{"formula": "orthorhombic ordered Ta0.5Nb0.5P", "sg": "Pmm2, #25", "case": "Pmm2 ordering, 25% unlike pairs", "xc": "r2SCAN", "density of states within about 0.4 eV of the Fermi level [states/eV per atom]": 0.189}
{"formula": "Ge7C", "sg": "P3m1", "xc": "LDA", "remark": "doubtful", "density of states within about 0.2 eV of the Fermi level [states/eV per atom]": 0.095}
{"formula": "WTe2", "case": "free-standing 2D crystal, ΔL/L0 = +3% along the in-plane direction orthogonal to a shortest lattice vector, other dimensions clamped", "xc": "PBE", "theoretical band gap [eV]": 0.00}
{"formula": "Cd2STe", "sg": "P3m1", "case": "-1% uniaxial strain along [11-20]", "xc": "HSE06", "remark": "doubtful: the step to a band edge, which was taken from another method's bands, may not hold here", "theoretical band gap [eV]": 0.76}
{"formula": "monoclinic AlInSc4N6", "sg": "C2/m, #12", "xc": "PBE", "shear modulus (Hill average) [GPa]": 127.6, "Young's modulus (Hill average) [GPa]": 314.5, "Poisson's ratio (Hill average)": 0.232, "longitudinal speed of sound in a polycrystal [km/s]": 8.569, "transverse speed of sound in a polycrystal [km/s]": 5.060}
{"formula": "orthorhombic Hf2ScKO6", "sg": "Amm2, #38", "xc": "MACE-MPA-0+D3(BJ) (machine-learned potential)", "lowest optical phonon at the zone centre (negative if imaginary) [cm⁻¹]": 82.60}
{"formula": "cubic Zn2IrLi", "sg": "Fm-3m, #225", "xc": "MACE-MPA-0 (machine-learned potential)", "volume [Å³ per atom]": 13.9}
{"formula": "tetragonal FeCdTe2", "sg": "P-4m2, #115", "xc": "PBE", "volume [Å³ per atom]": 31.4}
{"formula": "tetragonal ordered CdSe0.5S0.5", "sg": "P-4m2, #115", "case": "+2% strain along the [100] axis, no transverse cell relaxation", "xc": "PBE", "hole mass (harmonic mean over directions) [m_e]": 0.218}
{"formula": "rhombohedral GaCuO2", "sg": "R3m, #160", "xc": "WC", "energy of formation [eV per atom]": -1.09}
{"formula": "Cs2ClBr", "sg": "P4/mmm", "xc": "r2SCAN+D3(BJ)", "volume [Å³ per atom]": 37.0}
{"formula": "kyanite (Al2SiO5)", "sg": "P-1, #2", "xc": "r2SCAN", "hole mass (harmonic mean over directions) [m_e]": 2.408}
{"formula": "monoclinic HfSiO4", "sg": "P2, #3", "case": "-2.25% axial strain in the [010] direction", "observed": "unstrained HfSiO4 (amorphous): band gap = 6.0 eV", "xc": "PBE", "theoretical band gap [eV]": 4.80}
{"formula": "cubic AgTi", "sg": "Pm-3m, #221", "xc": "MACE-MPA-0 (machine-learned potential)", "bulk modulus [GPa]": 102}
{"formula": "TaWMo2S8", "sg": "Pmm2", "case": "+3.6% uniaxial strain along [100]", "xc": "PBE+D3(BJ)", "density of states within about 0.4 eV of the Fermi level [states/eV per atom]": 0.216, "energy relative to the unstrained cell [meV/atom]": 13.67, "uniaxial stress, positive in tension [GPa]": 6.731}
{"formula": "L12 Au3Ni", "sg": "Pm-3m", "xc": "PBE", "remark": "doubtful", "density of states within about 0.2 eV of the Fermi level [states/eV per atom]": 0.631}
{"formula": "cubic Co", "sg": "Fm-3m, #225", "observed": "density = 8.8 g/cm³ (fcc, 298 K), a = 3.55 Å (fcc, 298 K)", "xc": "PBE", "density [g/cm³]": 8.911, "mean distance to the nearest neighbour [Å]": 2.495, "lattice constant a [Å]": 3.528, "mean distance from the Co site to its 12 nearest neighbours [Å]": 2.495}
{"formula": "tetragonal InRbS2", "sg": "I-42d, #122", "case": "at 3 gigapascals", "xc": "HSE06@PBE", "theoretical smallest direct gap [eV]": 2.837}
{"formula": "tetragonal Al11Nb2Ti3", "sg": "P4mm, #99", "xc": "PBE", "theoretical band gap [eV]": 0.00}
{"formula": "rhombohedral V3MnLi2O8", "sg": "R3m, #160", "case": "at 8 gigapascals", "xc": "mBJ", "remark": "doubtful", "hole mass (harmonic mean over directions) [m_e]": 1.706}
{"formula": "tetragonal Co2W", "sg": "I4/mmm, #139", "xc": "r2SCAN", "density of states within about 0.2 eV of the Fermi level [states/eV per atom]": 0.726, "mean Fermi velocity [10⁵ m/s]": 2.764, "spin polarisation near the Fermi level [%]": -50.65, "largest spin moment on one atom [μB]": 1.241}
{"formula": "orthorhombic ordered PbZr0.5Ti0.5O3", "sg": "Amm2, #38", "case": "under biaxial strain of +0.75% in the (001) plane", "xc": "PBE", "theoretical band gap [eV]": 2.25}
{"formula": "tetragonal ordered Mg0.25Zn0.75O", "sg": "I-42m, #121", "xc": "PET-OMat-S+D3(BJ) (machine-learned potential)", "lowest optical phonon at the zone centre (negative if imaginary) [cm⁻¹]": 134.3}
{"formula": "orthorhombic GaFeY", "sg": "Pnma, #62", "xc": "PBE", "volume [Å³ per atom]": 18.8}
{"formula": "monoclinic SnPSe3", "sg": "P2_1/c, #14", "xc": "LDA", "hole mass (harmonic mean over directions) [m_e]": 0.396}
{"formula": "orthorhombic RhCo", "sg": "Cmcm, #63", "xc": "PBEsol", "remark": "not the ground state", "density [g/cm³]": 11.04, "mean distance to the nearest neighbour [Å]": 2.412, "lattice constant a [Å]": 2.599, "lattice constant b [Å]": 9.512, "lattice constant c [Å]": 3.939, "mean distance from the Rh site to its 8 nearest neighbours [Å]": 2.575}
{"formula": "tetragonal Cd2Hf3Ca3C2", "sg": "P-4m2, #115", "xc": "WC", "theoretical band gap [eV]": 0.00}
{"formula": "Sn2S3Se", "sg": "P3m1", "xc": "r2SCAN+rVV10", "theoretical smallest direct gap [eV]": 1.327}
{"formula": "cubic perovskite TiBaO3", "case": "fixed PbTiO3 cell", "xc": "PBE", "mean distance to the nearest neighbour [Å]": 2.149, "mean distance from the Ba site to its 12 nearest neighbours [Å]": 2.806}
{"formula": "monoclinic Mn5CdSe6", "sg": "C2/m, #12", "case": "fixed CdMn5Te6 cell", "xc": "LDA", "theoretical band gap [eV]": 0.00}
{"formula": "monoclinic Ti3Te4", "sg": "C2/m, #12", "case": "under biaxial strain of -1% in the (001) plane", "xc": "PBE", "lattice constant a [Å]": 14.26, "lattice constant b [Å]": 3.772, "lattice constant c [Å]": 7.101, "density [g/cm³]": 6.499, "mean distance to the nearest neighbour [Å]": 2.750, "shortest distance from Ti to its first shell of neighbours [Å]": 2.712}
{"formula": "CsLaS2", "sg": "R-3m", "xc": "PBE", "lowest optical phonon at the zone centre (negative if imaginary) [cm⁻¹]": 54.43}